First-principles data

Task: estimate the LDA result for RuCo5 (space group P2/m) (+1% uniaxial strain along [010]).
Answer: net magnetic moment μ 1.25 μB/atom

Q: What does PBE give for BFN (Ba2FeNbO6) (space group Amm2, no. 38) (-1.5% biaxial strain in the (001) plane)?
A: The atomic volume is 13.5 Å^3/atom.

Task: estimate the PBEsol result for Bi2TiAlO6 (space group I4/m, no. 87) (remark: doubtful).
Answer: electronic density of states near the Fermi level (within about 0.2 eV) 0.330 states/eV per atom

Q: What does revPBE give for rock salt scandium mononitride (space group Fm-3m, no. 225)?
A: The polycrystalline longitudinal sound velocity is 9.664 km s⁻¹, the transverse wave speed c_T in a polycrystalline solid is 5.985 km s⁻¹ and the Debye temperature (elastic) is 865.0 K.
Experiment gives it a Debye temperature of 721 K.

Task: estimate the PBE result for TiPtNi2Si4 (space group Pm, no. 6) (remark: doubtful: it includes the strain energy of another functional's geometry).
Answer: E_f -0.46 eV per atom

Q: What does PBE give for MgCd3Zn3O7 (space group Cm)?
A: The E_f is -1.40 eV per atom.

Task: estimate the r²SCAN result for InBNSb (space group P3m1, no. 156) (+2.4% biaxial strain in the (0001) plane).
Answer: electronic density of states near the Fermi level (within about 0.2 eV) 0.120 states/eV per atom, E_strained − E_unstrained 13.41 meV atom⁻¹ and average in-plane stress (tensile positive) 4.992 GPa

Task: estimate the PET-MAD-S 1.6 (machine-learned potential) result for Cs2AgLaCl6 (space group Fm-3m, no. 225).
Answer: bulk elastic modulus 24 GPa